Computed values

Calculations on K<sub>2</sub>SrOsO<sub>5</sub> (Immm, No. 71) with r2SCAN yield a calculated band gap of 0.14 eV.
Calculations on Sc<sub>3</sub>PtIn<sub>3</sub>Ge<sub>2</sub> (P-62m, No. 189) with r2SCAN yield an avg. Im ε<sub>inter</sub> for λ from 800 to 2500 nm of 18.
With r2SCAN shifted to the HSE06 gap, we obtain for La<sub>4</sub>O<sub>4</sub>Se<sub>2</sub>S (Amm2, No. 38) a zero-frequency electronic refractive index of 2.49, a high-frequency dielectric constant ε<sub>∞</sub> of 6.20, a real part of the complex refractive index at 589 nm of 2.79, a long-wavelength birefringence of 0.746, a Δn(589 nm) of 1.283 and an E<sub>onset</sub> (direct absorption, α = 1/μm) of 2.65 eV.
With r2SCAN, we obtain for Ru<sub>4</sub>Rh<sub>3</sub>Pt<sub>2</sub> (C2/m, No. 12) an occupation n_4d per Ru atom of 7.1, an occupied Ru 4d band center relative to the Fermi level of -3.13 eV, an occupation n_4d per Rh atom of 8.1, an occupied Rh 4d band center relative to the Fermi level of -3.19 eV, an occupation n_5d per Pt atom of 8.8 and an occupied Pt 5d band center relative to the Fermi level of -4.13 eV.
With r2SCAN+U, we obtain for Li<sub>2</sub>Ti<sub>2</sub>(PO<sub>4</sub>)<sub>3</sub> (Pbcn, No. 60) an average electron effective mass of 13.00 m₀.
Calculations on La<sub>2</sub>RuPd (P4/mmm, No. 123) with r2SCAN yield a mean atomic volume of 23.5 Å3/atom.
With r2SCAN shifted to the HSE06 gap, we obtain for Li<sub>2</sub>BaSnS<sub>4</sub> (I-42m, No. 121) a zero-frequency electronic refractive index of 2.15, a high-frequency dielectric constant ε<sub>∞</sub> of 4.64, a real part of the complex refractive index at 589 nm of 2.24, a long-wavelength birefringence of 0.014, a Δn(589 nm) of 0.020 and a ν<sub>d</sub> of 18.
Calculations on Ni2MnGeO6 (R3) with r2SCAN+U yield a conduction-band density-of-states effective mass of 3.0 m₀, a CB effective density of states at 300 K of 1.3e+20 per cm³, a spacing of the two lowest conduction bands in the spin channel of the CBM of 0.66 eV, an energy of the opposite-spin conduction band minimum above the CBM of 1.04 eV, a hole effective mass of 3.1 m₀ and a m*<sub>DOS</sub>,h of 3.9 m₀.